DFT results

| Crystal | Space group | Functional | V/N [Å³ per atom] |
|---|---|---|---|
| tetragonal As<sub>2</sub>Se | I4<sub>1</sub>/amd | DFT-PBEsol | 21.1 |
| trigonal ordered AlSe<sub>0.75</sub>S<sub>0.25</sub> | P3m1 | PET-MAD-S 1.6+D3(BJ) (machine-learned potential) | 24.1 |
| trigonal ordered SnS<sub>1.5</sub>Se<sub>0.5</sub> | P3m1 | PBE+D3(BJ) | 23.3 |
| orthorhombic HfNbSi<sub>4</sub> | F222 | DFT-PBE | 15.4 |